{"compound": "C₁₆H₁₂MnN₈", "space_group": "C2/c, #15", "method": "r2SCAN+rVV10", "manganese 3d occupation number per atom": 5.2, "band center ε_3d − E_VBM of occupied Mn states [eV]": -1.90, "carbon 2p occupation number per atom": 2.5, "band center ε_2p − E_VBM of occupied C states [eV]": -5.74, "nitrogen 2p occupation number per atom": 3.4, "band center ε_2p − E_VBM of occupied N states [eV]": -4.72}
{"compound": "HfZr₅", "space_group": "P-62m, #189", "method": "r²SCAN", "hafnium 5d occupation number per atom": 3.0, "DOS-weighted average of E − EF over occupied Hf 5d states [eV]": -1.59, "zirconium 4d occupation number per atom": 3.1, "DOS-weighted average of E − EF over occupied Zr 4d states [eV]": -1.59}
{"compound": "La₆FeBr₁₀", "space_group": "P4₁, #76", "method": "r2SCAN+rVV10", "lanthanum 5d occupation number per atom": 1.9, "band center ε_5d − E_VBM of occupied La states [eV]": -2.75, "lanthanum 4f occupation number per atom": 0.2, "band center ε_4f − E_VBM of occupied La states [eV]": -2.10, "iron 3d occupation number per atom": 6.8, "band center ε_3d − E_VBM of occupied Fe states [eV]": -1.19}
{"compound": "Ce₂TaIr₄Si₃", "space_group": "P-4m2, #115", "method": "r²SCAN", "cerium 5d occupation number per atom": 2.4, "DOS-weighted average of E − EF over occupied Ce 5d states [eV]": -2.80, "cerium 4f occupation number per atom": 1.1, "DOS-weighted average of E − EF over occupied Ce 4f states [eV]": -0.59, "tantalum 5d occupation number per atom": 3.9, "DOS-weighted average of E − EF over occupied Ta 5d states [eV]": -3.00}
{"compound": "C₂H₈Co₂O₈P₂", "space_group": "P2₁/c, #14", "method": "r2SCAN+rVV10", "phosphorus 3p occupation number per atom": 1.2, "band center ε_3p − E_VBM of occupied P states [eV]": -6.70, "oxygen 2p occupation number per atom": 5.1, "band center ε_2p − E_VBM of occupied O states [eV]": -5.05}
{"compound": "Cu₂TiSb", "space_group": "P4/mmm, #123", "method": "r²SCAN", "copper 3d occupation number per atom": 9.7, "DOS-weighted average of E − EF over occupied Cu 3d states [eV]": -3.31, "titanium 3d occupation number per atom": 3.2, "DOS-weighted average of E − EF over occupied Ti 3d states [eV]": -2.02, "antimony 5s occupation number per atom": 1.6, "DOS-weighted average of E − EF over occupied Sb 5s states [eV]": -10.70}
{"compound": "Rh₂SbAs", "space_group": "P2₁/m, #11", "method": "r²SCAN", "arsenic 4s occupation number per atom": 1.7, "DOS-weighted average of E − EF over occupied As 4s states [eV]": -12.09, "arsenic 4p occupation number per atom": 3.3, "DOS-weighted average of E − EF over occupied As 4p states [eV]": -4.68}
{"compound": "Zr", "space_group": "P63/mmc", "method": "r²SCAN", "zirconium 4d occupation number per atom": 3.1, "DOS-weighted average of E − EF over occupied Zr 4d states [eV]": -1.43}
{"compound": "Sr₂LaGa₁₁O₂₀", "space_group": "Cm, #8", "method": "r²SCAN", "lanthanum 5d occupation number per atom": 1.0, "band center ε_5d − E_VBM of occupied La states [eV]": -2.44, "lanthanum 4f occupation number per atom": 0.2, "band center ε_4f − E_VBM of occupied La states [eV]": -1.66, "gallium 4s occupation number per atom": 0.5, "band center ε_4s − E_VBM of occupied Ga states [eV]": -5.37}
{"compound": "BaAg2Te2", "space_group": "I4/mmm", "method": "r2SCAN+rVV10", "silver 4d occupation number per atom": 9.9, "band center ε_4d − E_VBM of occupied Ag states [eV]": -4.04, "barium 5p occupation number per atom": 6.0, "band center ε_5p − E_VBM of occupied Ba states [eV]": -13.70, "tellurium 5s occupation number per atom": 1.8, "band center ε_5s − E_VBM of occupied Te states [eV]": -10.93}
{"compound": "Y₂Zn₃", "space_group": "Immm, #71", "method": "r²SCAN", "yttrium 4d occupation number per atom": 2.5, "DOS-weighted average of E − EF over occupied Y 4d states [eV]": -1.57, "zinc 3d occupation number per atom": 9.9, "DOS-weighted average of E − EF over occupied Zn 3d states [eV]": -7.29}
{"compound": "TiW₂B₂", "space_group": "P4/mbm, #127", "method": "r²SCAN", "titanium 3d occupation number per atom": 2.9, "DOS-weighted average of E − EF over occupied Ti 3d states [eV]": -2.74, "tungsten 5d occupation number per atom": 4.9, "DOS-weighted average of E − EF over occupied W 5d states [eV]": -3.64, "boron 2p occupation number per atom": 2.6, "DOS-weighted average of E − EF over occupied B 2p states [eV]": -4.84}
{"compound": "Y₂AlSn", "space_group": "Amm2, #38", "method": "r²SCAN", "yttrium 4d occupation number per atom": 2.0, "DOS-weighted average of E − EF over occupied Y 4d states [eV]": -1.59, "aluminum 3p occupation number per atom": 2.4, "DOS-weighted average of E − EF over occupied Al 3p states [eV]": -1.99, "tin 5s occupation number per atom": 1.3, "DOS-weighted average of E − EF over occupied Sn 5s states [eV]": -7.75}
{"compound": "Ca₂Au₁₅Bi₂", "space_group": "R-3m, #166", "method": "r²SCAN", "gold 5d occupation number per atom": 9.8, "DOS-weighted average of E − EF over occupied Au 5d states [eV]": -4.43, "bismuth 6s occupation number per atom": 1.9, "DOS-weighted average of E − EF over occupied Bi 6s states [eV]": -11.18, "bismuth 6p occupation number per atom": 3.4, "DOS-weighted average of E − EF over occupied Bi 6p states [eV]": -3.37}
{"compound": "Li₂LaGdF₈", "space_group": "I-4, #82", "method": "r²SCAN", "lanthanum 5d occupation number per atom": 0.9, "band center ε_5d − E_VBM of occupied La states [eV]": -2.10, "lanthanum 4f occupation number per atom": 0.2, "band center ε_4f − E_VBM of occupied La states [eV]": -1.31, "gadolinium 5d occupation number per atom": 0.9, "band center ε_5d − E_VBM of occupied Gd states [eV]": -2.11}
{"compound": "In₂Ga₂Ge", "space_group": "P4/mbm, #127", "method": "r²SCAN", "gallium 4p occupation number per atom": 1.9, "DOS-weighted average of E − EF over occupied Ga 4p states [eV]": -4.15, "germanium 4s occupation number per atom": 1.5, "DOS-weighted average of E − EF over occupied Ge 4s states [eV]": -7.77, "germanium 4p occupation number per atom": 2.5, "DOS-weighted average of E − EF over occupied Ge 4p states [eV]": -3.26}